Within harmonic transition-state theory on optB88-vdW//rev-vdW-DF2, the dissociation step *SiClCH3 → *CH3 + *SiCl on the (0001) facet of Ru (remark: the same calculation in rev-vdW-DF2 missed its lab check on barriers) is found to have a log10 of the forward rate constant in s⁻¹ at 200 °C of 5.0, a log10 of the forward rate constant in s⁻¹ at 300 °C of 6.3, a log10 of the forward rate constant in s⁻¹ at 400 °C of 7.2 and a log10 of the reverse rate constant in s⁻¹ at 300 °C, per site at unit coverages of 6.2.